tungsten sulfoselenide in P-6m2 was studied in DFT-r2SCAN, where its magnetic moment equals 0.00 μB/atom. KNaBaCu4O8 in Pmmn was studied in DFT-r2SCAN, where its mean surface energy of the equilibrium shape equals 0.41 J/m², its share of the equilibrium shape on its main form of face equals 66 %, its flatness of the equilibrium shape equals 1.55, its elongation of the equilibrium shape equals 2.6, its sphericity of the equilibrium shape equals 0.76 and its formation energy of a 5 nm particle equals -1.199 eV per atom. Zr15Ni16Sn14Sb2 in Cm was studied in DFT-r2SCAN, where its magnetic moment equals 0.00 μB/atom. Within r²SCAN+rVV10, thallium gallium diselenide in I4/mcm is found to have a mean surface energy of the equilibrium shape of 0.37 J/m², a share of the equilibrium shape on its main form of face of 41 %, a flatness of the equilibrium shape of 1, an elongation of the equilibrium shape of 1.9, a sphericity of the equilibrium shape of 0.90 and a formation energy of a 5 nm particle of -0.596 eV per atom. Within DFT-r2SCAN, Nd2IrAg in P21/m is found to have a volume of 25.4 Å³/atom. Sc6Zr21C26 in Fm-3m was studied in DFT-r2SCAN, where its shear modulus equals 150 GPa and its Young's modulus equals 362 GPa. Within DD-RSH-CAM with spin-orbit coupling, BaSrHfSnO6 in F-43m is found to have a computed band gap of 7.09 eV. MgRu3Os3Al2Si7 in P-1 was studied in r²SCAN+rVV10, where its formation energy equals -0.57 eV/atom. the (011) AgNiF6 surface in P-1 was studied in r²SCAN+U+rVV10, where its surface energy equals 0.35 J/m2. The (110) surface of FeIrGaGe in F-43m was studied in DFT-r2SCAN, where its surface energy equals 0.97 J/m2. Na2Dy2Cu4Sc2S9 in C2/m was studied in DD-RSH-CAM (remark: 4f levels left out), where its computed excess of the least direct gap over the band gap by DD-RSH-CAM equals 0.26 eV. Within DFT-r2SCAN, the (010) antimony pentoxide surface in Pnma (on: cation) is found to have an adsorption energy of NH3 on a metal or metalloid ion of -1.37 eV. Within DFT-r2SCAN, BaBe13 in P-6 is found to have a density of 2.48 g/cm³, an energy above competing phases of 59 meV/atom, a cohesive energy of 3.61 eV/atom and a states at Fermi level of 0.18 per eV per atom. Within r²SCAN+rVV10, ScCr5Te9 in P6322 is found to have a density of 6.28 g/cm³, an energy above competing phases of 86 meV/atom, a cohesive energy of 3.57 eV/atom and a states at Fermi level of 0.36 per eV per atom. Na replacing Ca (NaCa) in SrCa2CdS4 in Cmmm was studied in the study of a defect (r²SCAN, against HSE06's band edges, with one trapped carrier's self-interaction removed), where its defect's formation energy in mid-gap, under the growth that favours it equals -0.33 eV. Within DFT-HSE06, MgZnMoO5 in C2/m is found to have a computed band gap of 4.09 eV.